r²SCAN+rVV10 run on AgAl5Se8 (space group P-42m, No. 111) finished: gap slope with pressure = 50.1 meV/GPa, calculated gap slope with log volume = -2.02 eV, calculated least direct gap slope with log volume = -2.15 eV, hydrostatic bulk modulus = 40.3 GPa